Rb5Co2O4 [P-1] was studied in r²SCAN, where its bulk modulus equals 28 GPa.